{"compound": "amorphous InGaZnO4", "system": "O atom (bonded to 1 In and 2 Zn; 3.27 Å from the defect) at interstitial H (charge -1; as a hydroxyl; nearest metals Zn at 2.4 Å, Zn at 2.4 Å, Zn at 2.5 Å, In at 2.7 Å and Ga at 2.8 Å)", "method": "LAK on r2SCAN geometries", "remark": "such values missed their lab check; a learned potential made the glass; metals trap two of the electrons, and in HSE06 such forms are almost never as stable as charge +1; includes a lasting rearrangement of the glass", "quadrupole coupling C_Q of ¹⁷O [MHz]": 4.85}
{"compound": "clean ruthenium (0001) surface", "system": "reaction Hf(NMe2)4 → C8H23HfN4* + H* (by C-H scission; Hf(NMe2)4 = tetrakis(dimethylamido)hafnium) at a full inhibitor layer of butanal (bound by butanal → C4H7O* + ½ H2; 3.8 per nm²), surface cell area 1.57 nm², p = 10 Pa", "method": "transition-state theory on r2SCAN+rVV10", "remark": "not checked against measurements; with estimated vibrations", "Arrhenius activation energy of the reaction from the adsorbed state (250 °C) [eV]": 1.10, "log10 of the prefactor of the reaction from the adsorbed state in s⁻¹ (250 °C)": 8.6, "log10 of the rate constant of the reaction from the adsorbed state in s⁻¹ (250 °C)": -1.9, "log10 of the reaction probability per collision (250 °C)": -14.8}